DFT results

Compound, Theory, Remark, Adsorption energy relative to the free atom (negative = bound) [eV]
single Mn adatom on monolayer h-BN under 1.5% of biaxial tension, rev-vdW-DF2, the same calculation in r2SCAN+rVV10 missed its lab check on metal adatoms; a closer site of lower spin may have been missed, -0.158
single nickel atom on the (100) face of molybdenum, r2SCAN+rVV10, this method missed its lab check on metal adatoms; the slab's magnetism may be an artefact, -4.861
a single Mo adatom on Al(111) with Ag in a quarter of its top layer, r2SCAN+rVV10, "this method missed its lab check on metal adatoms; the adatom is metastable, as it's lower once it enters or rearranges the surface; functionals disagree on its spin; the added element's arrangement is assumed", -2.482
single Mn adatom on 3% biaxially tensile-strained Au(111), RPBE, the same calculation in r2SCAN+rVV10 missed its lab check on metal adatoms, -2.360
one adsorbed Ta atom on the bare (110) surface of NiAl, rev-vdW-DF2, the same calculation in r2SCAN+rVV10 missed its lab check on metal adatoms, -5.342
a single Mo adatom on monolayer 1T-PtSe2, HSE06+D3(BJ)//r2SCAN+rVV10, "the same calculation in r2SCAN+rVV10 missed its lab check on metal adatoms; the adatom is metastable, as it's lower once it enters or rearranges the surface", -2.587
individual cobalt atom adsorbed on the (0001) surface of titanium under an equibiaxial compressive strain of 1.5%, r2SCAN+rVV10, this method missed its lab check on metal adatoms; functionals disagree on its spin, -4.188
"single Mg adatom, θ-TaN(0001) with full NH coverage in place of the next N", RPBE, the same calculation in r2SCAN+rVV10 missed its lab check on metal adatoms; an idealized termination, -1.046
isolated Ag adatom on monolayer WS2 under 3% biaxial tensile strain, PBEsol, the same calculation in r2SCAN+rVV10 missed its lab check on metal adatoms, -0.693
single antimony atom on the (111) face of platinum, RPBE, not checked against measurements, -4.187
single adatom of W on Cu(100) with one quarter of its top-layer sites taken by Ti, PBEsol, "the same calculation in r2SCAN+rVV10 missed its lab check on metal adatoms; the adatom is metastable, as it's lower once it enters or rearranges the surface; the added element's arrangement is assumed", -5.744
single nitrogen atom on the (0001) face of zinc, r2SCAN+rVV10, not checked against measurements, -3.717
single lead atom on the (0001) face of ruthenium, RPBE, the same calculation in r2SCAN+rVV10 missed its lab check on metal adatoms, -3.585
single Au atom adsorbed on monolayer 1T-PtS2, PBEsol, the same calculation in r2SCAN+rVV10 missed its lab check on metal adatoms, -1.526
Ir/graphene (single adatom) at 3% biaxial tension, PBEsol, the same calculation in r2SCAN+rVV10 missed its lab check on metal adatoms, -2.281
single boron atom on the (211) face of tungsten, r2SCAN+rVV10, not checked against measurements; the program warned about an electronic state; the slab's magnetism may be an artefact, -6.561
a single Al adatom on Hf(0001), PBEsol, the same calculation in r2SCAN+rVV10 missed its lab check on metal adatoms, -3.797
one adsorbed Mg atom on the bare (10-10) surface of AlN, HSE06+D3(BJ)//r2SCAN+rVV10, the same calculation in r2SCAN+rVV10 missed its lab check on metal adatoms, -1.557
isolated Ga adatom on clean β-Si3N4(0001), HSE06+D3(BJ)//r2SCAN+rVV10, "the same calculation in r2SCAN+rVV10 missed its lab check on metal adatoms; the adatom is metastable, as it's lower once it enters or rearranges the surface; the surface is metastable, as it has a lower form", -3.194
single Ag atom adsorbed on monolayer 1T-HfS2, HSE06+D3(BJ)//r2SCAN+rVV10, the same calculation in r2SCAN+rVV10 missed its lab check on metal adatoms; the program warned about an electronic state; may depend on the cell and k-mesh, -1.388
single adatom of W on Ta(110) with one quarter of its top-layer sites taken by Zr, PBEsol, the same calculation in r2SCAN+rVV10 missed its lab check on metal adatoms; the added element's arrangement is assumed, -7.339
Bi_1/α-Al2O3(0001) (adatom on the bare support), HSE06+D3(BJ)//r2SCAN+rVV10, the same calculation in r2SCAN+rVV10 missed its lab check on metal adatoms, -1.045
a single Pt adatom on monolayer MoS2 under 1.5% of biaxial tension, HSE06+D3(BJ)//r2SCAN+rVV10, the same calculation in r2SCAN+rVV10 missed its lab check on metal adatoms, -3.098
a single In adatom on Mg(0001), r2SCAN+rVV10, this method missed its lab check on metal adatoms, -2.053
isolated P atom on a single MoSe2 layer, PBEsol, not checked against measurements, -0.788
single lead atom on the (110) face of niobium, RPBE, the same calculation in r2SCAN+rVV10 missed its lab check on metal adatoms, -3.193
single silver atom on the (100) face of iron, RPBE, the same calculation in r2SCAN+rVV10 missed its lab check on metal adatoms, -2.091